Calculations on Li2Zr3Ta2C4N2 [R-3m] with r2SCAN yield a density of 8.24 g/cm³, a cohesive energy of 6.91 eV/atom and a states at Fermi level of 0.19 per eV per atom.

With HSE06, we obtain for SrCaZnBi2 [Cmc21] a calculated least direct gap of 0.42 eV.

With r2SCAN+rVV10, we obtain for cubic Cs2TlAgCl6 a formation energy of -1.55 eV per atom.

With HSE06+D3, we obtain for KMo2O4F5 [Pmn21] a net magnetic moment of 0.00 μB per atom.

Calculations on Ti11Ge4N18 [C2/m] with r2SCAN yield a formation energy of -1.28 eV per atom.

With r2SCAN, we obtain for the (21-30) surface of La7Rh6 [P63/m] a surface energy of 0.99 J/m².

Calculations on a (0 1 0)-oriented Ti3CuAu2 surface [Pmma] with r2SCAN yield a surface energy of 1.69 J/m².

Calculations on CaCu3Ga [I4mm] with PBEsol yield a volume of 16.6 Å³ per atom.

Calculations on the (211) surface of Zr3TiO [Pm-3m] with r2SCAN+rVV10 yield a surface energy of 2.17 J/m².

Calculations on Hg2Zn2Se3S [Pc] with r2SCAN+rVV10 yield a bulk modulus of 62 GPa.

With r2SCAN, we obtain for Ni3Ge5Si [P3m1] a density of 7.02 g/cm³, an energy above competing phases of 98 meV/atom, a cohesive energy of 4.36 eV/atom and a states at Fermi level of 0.33 per eV per atom.

Calculations on Mg2InAlO5 [Cmcm] with r2SCAN yield a volume of 9.8 Å³ per atom.